Calculated properties

Compound & Case & Functional & Remark & Minimum segregation energy over all sites, relative to the most stable bulk Mo site (negative if bound) [eV] \\
\hline
carbon at a Σ13 (431)[-111] symmetrical tilt grain boundary in body-centered cubic molybdenum & 0.99 solute atoms per nm² & GGA-PBEsol & the same calculation in r2SCAN missed its lab check & -1.77 \\